When Sc3Si (space group Pnma) is calculated with r2SCAN meta-GGA, the net magnetic moment μ is 0.00 Bohr magnetons per atom.